First-principles data

We ran r²SCAN on Au2Pd6Fe (space group C2/m) and found that its states at the Fermi level is 0.56 per eV per atom. When Mo4W3Nb (space group Pmmm) is calculated with r²SCAN, the states at the Fermi level is 0.46 per eV per atom. We ran r²SCAN on BiPd14Y (space group P4/mmm) and found that its states at the Fermi level is 1.03 per eV per atom. We ran r²SCAN on In5ZrMg2 (space group I4/mmm) and found that its states at the Fermi level is 0.45 per eV per atom. When BaCuSn2Se4 (space group Cmcm) is calculated with r²SCAN+rVV10, the states at the Fermi level is 0.30 per eV per atom. We ran r²SCAN on Zn3Ga (space group P21/m) and found that its states at the Fermi level is 0.24 per eV per atom. We ran r²SCAN on Ga3OsBa (space group Pm-3m) and found that its states at the Fermi level is 0.37 per eV per atom. We ran r²SCAN on In4Co2Hf5 (space group Pbam) and found that its states at the Fermi level is 0.21 per eV per atom. When K7Pt4(CN)16·6H2O (space group P-1) is calculated with r²SCAN+rVV10, the states at the Fermi level is 0.016 per eV per atom. When Ga4IrRhY2 (space group Amm2) is calculated with r²SCAN, the states at the Fermi level is 0.63 per eV per atom. We ran r²SCAN+rVV10 on Sr2CaAgN (space group P4/mmm) and found that its states at the Fermi level is 0.54 per eV per atom. We ran r²SCAN+rVV10 on IrTe5 (space group C2/m) and found that its states at the Fermi level is 0.49 per eV per atom. When Y3IrSi2 (space group Pnma) is calculated with r²SCAN, the states at the Fermi level is 0.49 per eV per atom. We ran r²SCAN on Mg8Ir4B (space group Fd-3m) and found that its states at the Fermi level is 0.36 per eV per atom. We ran r²SCAN on AlZn3Sc4 (space group R-3m) and found that its states at the Fermi level is 0.70 per eV per atom. We ran r²SCAN on Ag14InAl (space group Amm2) and found that its states at the Fermi level is 0.27 per eV per atom. When Mn3Ge (space group Pmmn) is calculated with r²SCAN, the states at the Fermi level is 0.54 per eV per atom. We ran r²SCAN on GaCuTi (space group P63/mmc) and found that its states at the Fermi level is 0.61 per eV per atom. When In2Bi3 (space group P1) is calculated with r²SCAN+rVV10, the states at the Fermi level is 0.48 per eV per atom. When Co4Ti3Ge2Si2 (space group Immm) is calculated with r²SCAN, the states at the Fermi level is 0.45 per eV per atom. When MnLaSrO4 (space group Cmcm) is calculated with r²SCAN+U, the states at the Fermi level is 0.14 per eV per atom. We ran r²SCAN on AlCuBa (space group Pnma) and found that its states at the Fermi level is 0.18 per eV per atom. When Pd2AuBi2 (space group C2/m) is calculated with r²SCAN, the states at the Fermi level is 0.44 per eV per atom. We ran r²SCAN on SnY6Ge2S3 (space group C2/m) and found that its states at the Fermi level is 0.22 per eV per atom. When Zn3Mg5Sr (space group Cmcm) is calculated with r²SCAN, the states at the Fermi level is 0.38 per eV per atom. We ran r²SCAN+rVV10 on TcAg2TlBr8 (space group P-1) and found that its states at the Fermi level is 0.10 per eV per atom. We ran r²SCAN on Al2YLa2 (space group Immm) and found that its states at the Fermi level is 0.58 per eV per atom. When PrMnSi (space group P4/nmm) is calculated with r²SCAN, the states at the Fermi level is 0.54 per eV per atom. We ran r²SCAN on ZrMg (space group P4/nmm) and found that its states at the Fermi level is 0.59 per eV per atom. When Zn2Ag2F7 (space group Fd-3m) is calculated with r²SCAN, the states at the Fermi level is 0.23 per eV per atom. When IrRuMnNb (space group F-43m) is calculated with r²SCAN, the states at the Fermi level is 0.16 per eV per atom. When V6Rh5Pt (space group Immm) is calculated with r²SCAN, the states at the Fermi level is 0.77 per eV per atom.